DFT results

Crystal & Space group & Case & experiment & Functional & Result \\
\hline
Y$_4$P$_2$S & #166 & (01-18) face & - & r2SCAN & surface energy σ 0.80 J m-2 \\
keatite (silica) & - & - & SiO2 (amorphous, fused silica): band gap 9.0 eV (298 K) & r2SCAN & calculated bandgap energy 6.36 eV \\
2H-tungsten sulfoselenide & - & - & - & r²SCAN+rVV10 & V/N 19.3 Å3/atom \\
SbAs & P63mc & - & - & r2SCAN & bulk modulus B$_0$ 24 GPa \\
Zn$_{11}$(CN$_2$)$_{10}$(OH)F & #44 & - & - & r²SCAN+rVV10 & net magnetization 0.00 Bohr magnetons per atom \\
Nb2Te3 & P63/mmc & - & - & rev-vdW-DF2 & V/N 24.6 Å3/atom \\
BeAlAsPo & #160 & - & - & r²SCAN+rVV10 & ΔE$_f$ -0.34 eV per atom \\
PbSn$_3$O$_8$ & #148 & - & - & G0W0 from r²SCAN (with r²SCAN's spin-orbit coupling added) & calculated minimum direct band gap (G0W0+SOC) 1.85 eV; calculated G0W0+SOC direct–fundamental gap difference 0.13 eV \\
CaBi2Ta2O9 & C2/m & - & - & r²SCAN+rVV10 & ρ 8.55 g/cc; signed distance to the hull of all other phases (positive above) 47 meV atom⁻¹; atomization energy per atom 6.16 eV per atom \\
ordered W$_{0.5}$Mo$_{0.5}$C & #187 & (21-30) face & - & r2SCAN & surface energy σ 3.87 J m-2 \\
Mg5SnO4(BO3)2 & P2/m & - & - & r2SCAN & V/N 9.9 Å3/atom \\
Mg$_3$Ta$_6$O$_{11}$ & #164 & temperature: 300 & - & Boltzmann equation in r²SCAN & r2SCAN BTE lattice thermal conductivity at 300 K, averaged over x, y and z 17.44 W/m-K; lowest directional κ$_L$ at 300 K (r2SCAN, phonon BTE) 14.10 W/m-K; ratio of largest to smallest principal lattice thermal conductivity at 300 K from the phonon Boltzmann equation at the r²SCAN level 1.36; average phonon linewidth-to-frequency ratio at 300 K from the Boltzmann transport equation with r2SCAN 0.87 %; proportion of κ$_L$ due to wave-like phonon tunnelling at 300 K (Boltzmann equation, r2SCAN) 1.41 % \\
Tl$_2$Ni$_2$O$_7$ & #74 & - & - & AMSET without the carriers' screening of phonons (r²SCAN's bands fitted to HSE06's, with spin-orbit coupling) & relative contribution of polar optical phonons to electron scattering in the pure crystal at 900 K 94 %; AMSET n-type PF_best/PF_worst at 900 K and the optimal doping for the best axis 1.1; AMSET power factor at 900 K and optimal electron doping along the most favourable axis 4.6 μW/(cm K²); electrical conductivity σ calculated with AMSET for 10¹⁹ cm⁻³ electron doping at 900 K 1 S/cm; electron drift mobility μ computed using AMSET at a carrier density of 10¹⁹ cm⁻³ and 900 K 0.0 cm²/(V s) \\
PbPtSe3 & Cmcm & - & - & r²SCAN+rVV10 & net magnetization 0.00 Bohr magnetons per atom \\
Li$_5$Cu$_4$V$_3$S$_{12}$ & #16 & - & - & HSE06 & ΔE$_f$ -1.01 eV per atom \\
AgGaSnSiP$_4$ & #82 & - & - & r2SCAN & shear modulus G 45 GPa; modulus of elasticity in tension 114 GPa \\